formula	space group	case	theory	remark	result
gaseous RuCp	-	name: (cyclopentadienyl)ruthenium	binary-encounter-Bethe (BEB) theory on G0W0 levels//ωB97X-D3(BJ)	not checked against measurements	total electron-impact ionization cross section at 8 eV 0.976 Å²; total electron-impact ionization cross section at 10 eV 2.56 Å²; total electron-impact ionization cross section at 12 eV 4.34 Å²; total electron-impact ionization cross section at 15 eV 7.13 Å²; total electron-impact ionization cross section at 20 eV 11.4 Å²; total electron-impact ionization cross section at 30 eV 17.0 Å²
BP (F-43m) with C on 6.25% of the B sites (2.7×10²¹ cm⁻³)	-	periodic array of neutral dopants, at the undoped r2SCAN lattice, no spin-orbit coupling	TASK on r²SCAN geometries	not checked against measurements; the Fermi level is uncertain	Fermi level above the conduction band edge 0.484 eV
reaction step c-C5H5* → CHCHCHCHCH* over Ir(100)	-	-	harmonic transition-state theory on r²SCAN+rVV10//rev-vdW-DF2	the same calculation in rev-vdW-DF2 missed its lab check on barriers	log10 of the forward rate constant in s⁻¹ (200 °C) 3.4; log10 of the forward rate constant in s⁻¹ (300 °C) 5.0; log10 of the forward rate constant in s⁻¹ (400 °C) 6.2; log10 of the backward rate constant in s⁻¹ (300 °C) 7.4
cubic BAs	-	diffusion of interstitial aluminum, path: the lowest for long-range travel, charge +3	DFT-PBEsol	not checked against measurements	migration barrier 2.05 eV; migration volume (positive if pressure raises the barrier) 4.0 Å³; slope of the migration barrier with tensile biaxial strain in the (001) plane -52 meV/%; slope of the migration barrier with tensile strain under uniaxial stress along [110] (minimum over orientations) -55 meV/%; slope of the migration barrier with tensile strain under uniaxial stress along [110] (maximum over orientations) 5 meV/%
a-In–Ga–Zn–O with cation ratio In:Ga:Zn = 2:3:1	-	Zn atom (with a share of the trapped electrons; neighbours O at 2.00, 2.01 and 2.13 Å; nearest metal Ga at 2.45 Å; 1.63 Å from the defect) at an O vacancy (charge 0; the missing O was bonded to 2 In, 1 Ga and 1 Zn; nearest metals Zn at 1.6 Å, Ga at 1.7 Å, In at 2.4 Å, In at 2.6 Å and In at 3.5 Å)	DFT-r2SCAN	not checked against measurements; a learned potential made the glass; with the core hole its sign may differ	initial-state Zn 1s binding-energy shift (relative to its element's mean in the defect-free film) 1.02 eV; initial-state Zn 1s binding-energy shift (relative to the same atom without the defect) 0.81 eV
gas-phase dissociation ScCl2(NEt2) → ScCl(NEt2) + Cl	-	-	ωB97M-V//ωB97X-D3(BJ)	not checked against measurements	bond dissociation energy at 0 K 5.30 eV
the aqueous cleavage of the Nb-O bond of NbO(OH)2-ONbO(OH)2 (a cluster model of Nb2O5) by H2O2 (keeping its O-O bond)	-	3 further explicit waters, etchant at 1 mol/L, a path on which the metal first binds the new group	ωB97M-V/SMD//B3LYP-D4	this method missed its lab check; another path, with a much lower barrier, may be taken instead; rough, as its top isn't a saddle; the metal has fewer neighbors than in many solids, so may react far more easily than its film; the metal may hold too few waters; ωB97M-V's barriers on metals are below measured ones; forms with a further bridge, which can be much lower, were left out	gas-phase electronic part of the Gibbs energy barrier at 25 °C 70.1 kJ/mol; continuum solvation part of the Gibbs energy barrier at 25 °C -28.2 kJ/mol; zero-point part of the Gibbs energy barrier at 25 °C -3.5 kJ/mol; thermal enthalpy part of the Gibbs energy barrier at 25 °C -0.1 kJ/mol; entropic (-TΔS) part of the Gibbs energy barrier at 25 °C -1.9 kJ/mol
α-cristobalite SiO2(101) with 4.9 single silanols per nm²	-	etch step (*O)SiF3 + HF(g) + NH3(g) → *OH + NH3(g) + SiF4(g) (HF breaking the last Si-O back bond, with NH3 as the proton's relay; once the site has reacted with 2 HF), 1.63 nm² cell	transition-state theory on ωB97M-V//r²SCAN+rVV10	r2SCAN+rVV10 missed its lab check on barriers; a higher saddle may lie on the way; a lower path may exist; the products lie above the transition state	log10 of the rate constant of crossing the barrier in s⁻¹ (from the adsorbed state, 25 °C) -0.6; log10 of the rate constant of crossing the barrier in s⁻¹ (from the adsorbed state, 250 °C) 5.3; log10 of the rate constant of crossing the barrier in s⁻¹ (from the adsorbed state, 600 °C) 8.5
Ta	P42/mnm	interstitial H, another low site, H next to 4 Ta, 1.87 Å from the nearest ideal Ta site	DFT-r2SCAN	-	vibrational energy ħω of H in the fixed host (lowest of three modes) 146 meV; vibrational energy ħω of H in the fixed host (middle of three modes) 155 meV; vibrational energy ħω of H in the fixed host (highest of three modes) 170 meV
adsorbed tin cluster of 5 atoms on clean TiC(100)	-	lowest-energy structure found, unreacted with the surface	RPBE	the same calculation in r2SCAN+rVV10 missed its lab check; a larger cell may hold a lower, longer shape	binding energy per atom against isolated adatoms (positive if bound) 0.86 eV; energy to detach one atom as an isolated adatom 0.77 eV; binding energy per atom against free atoms (positive if bound) 3.02 eV; energy to split into adsorbed clusters of 3 and 2 atoms 0.83 eV
a-In–Ga–Zn–O with cation ratio In:Ga:Zn = 1:4:1	-	O atom (bonded to 2 Ga and 1 Zn; 2.48 Å from the defect) at an O vacancy (charge +2; the missing O was bonded to 2 Ga and 1 Zn; nearest metals Ga at 1.6 Å, Ga at 2.4 Å, Zn at 2.7 Å, Ga at 3.0 Å and Ga at 3.5 Å)	HSE06 on r²SCAN geometries	such values missed their lab check; a learned potential made the glass; includes a lasting rearrangement of the glass	quadrupole coupling C_Q of ¹⁷O 6.62 MHz
one Mg atom on free-standing monolayer 1H-MoTe2 with one Mo vacancy	-	-	HSE06+rVV10 on r²SCAN+rVV10 geometries	not checked against measurements; leaving the opening costs more	barrier to pass through the sheet from where it lands 0.00 eV
gas-phase dissociative ionization e⁻ + NiH(dmamp) → Ni(dmamp) + H⁺ + 2 e⁻	-	dmamp: 1-dimethylamino-2-methyl-2-propoxo	B2GP-PLYP-D3(BJ)//ωB97X-D3(BJ)	not checked against measurements; spin-contaminated; an electronic state is unsure	thermochemical threshold energy at 0 K 16.96 eV
gas-phase dissociative electron attachment e⁻ + Zr(GeH3)(NMe2)3 → Zr(GeH3)(NMe2)2 + NMe2⁻	-	-	ωB97M-V//ωB97X-D3(BJ)	not checked against measurements	thermochemical threshold energy at 0 K 3.57 eV
atomic H adsorbed on Rh(211) precovered with 1.7 hfac per nm²	-	1.78 nm² cell, hfac: hexafluoroacetylacetonate	rev-vdW-DF2	the layer has a lower arrangement that the search missed; the search may have missed a lower arrangement of the layer	net Bader charge on the adsorbate -0.16 e; work function change on adsorption 0.03 eV; highest harmonic wavenumber of the adsorbate 1314 cm-1
SiH2I2 on Si-terminated Mo3Si(110) with 3.0 preadsorbed CO per nm²	-	A = 1.35 nm²	r²SCAN+rVV10//rev-vdW-DF2	the same calculation in rev-vdW-DF2 missed its lab check on clean surfaces; it may split as it lands; an adsorbed state may be short-lived	change in adsorption energy from the clean surface (positive if weaker) 0.08 eV
Mo interstitial in a-MgAl2O4	-	mean over the most stable site of each cell	HSE06 on r²SCAN geometries	not checked against measurements; a learned potential made the glass	transition level above valence band (+4/+3) 2.24 eV; transition level above valence band (+3/+2) 3.28 eV; transition level above valence band (+2/+1) 3.57 eV; transition level above valence band (+1/0) 4.37 eV
a-In–Ga–Zn–O with cation ratio In:Ga:Zn = 1:1:4	-	metal with a share of the trapped electrons at interstitial H (charge -1; with two electrons trapped on metals)	r²SCAN ΔSCF	not checked against measurements; a learned potential made the glass; without the cell's charged background, about 0.2 eV higher per unit of positive charge; most sites may ionize in a larger cell; some sites aren't minima in HSE06; some sites include a lasting rearrangement of the glass; most sites are probably less stable than at charge +1	core-level Ga 2p binding-energy shift (relative to its element's mean in the defect-free film, mean over 5 sites where that is Ga) -0.61 eV; core-level Ga 2p binding-energy shift (relative to its element's mean in the defect-free film, lowest of 5 sites where that is Ga) -1.20 eV; core-level Ga 2p binding-energy shift (relative to its element's mean in the defect-free film, highest of 5 sites where that is Ga) 0.00 eV
(111) face of bare nickel	-	ordered monolayer of the phosphonic acid C6H7O3P (R-PO(OH)2 → RPO3* + H2, R = phenyl), grafting density 3.21 molecules/nm², 1 per simulation cell	rev-vdW-DF2	not checked against measurements	reaction energy per molecule (from the uncoated surface and the gas, negative if favourable) -1.05 eV; reaction energy per area (from the uncoated surface and the gas, negative if favourable) -3.4 eV/nm²; work function of the uncoated surface 5.36 eV
CH3CCH2 adsorbed on Ti5Si3(0001) exposing both Si and Ti atoms	-	-	rev-vdW-DF2	this method missed its lab check; the program warned about an electronic state; some starts fell apart, so it may be short-lived	formation energy (against CH4(g) and H2(g)) 1.08 eV
La-V co-doped m-ZrO2 (P21/c), 3.12 cat% La and 3.12 cat% V	-	fully relaxed, single Zr30LaVO64 SQS	r²SCAN+rVV10	-	mean Born effective charge of La 4.33 e; mean Born effective charge of Zr 5.33 e; mean Born effective charge of V 5.61 e; mean Born effective charge of O -2.65 e
O diffusion along the coincidence interface of Cu(111) with Ta-terminated trigonal Ta2N(0001)	-	13:9 surface unit cells, twist angle 13.9°, in-plane strain in Ta2N of -1.2% and -1.2%	DFT-PBEsol	the same calculation in r2SCAN missed its lab check; an idealized interface	energy of the substitutional O above the most stable state of O there 0.12 eV; energy of the interstitial O above the most stable state of O there 0.00 eV
cubic GaAs	-	cobalt interstitial defect, charge +1, spin 1, about Td symmetry, nucleus: Ga with 4 As at 2.41 to 2.49 Å and 1 Co at 2.57 Å, 2.57 Å from the atom with the most spin, mean of 4 alike	DFT-HSE06	-	net spin on the atom (in its Voronoi cell) 0.001 electrons; net p spin on the atom (in its PAW sphere) 0.005 electrons; net d spin on the atom (in its PAW sphere) -0.004 electrons
CH3CH(CH3)OH_ads on platinum (111)	-	-	rev-vdW-DF2	this method missed its lab check	adsorption energy (negative if bound) -0.75 eV; formation energy (against CH4(g), H2O(g) and H2(g)) 1.38 eV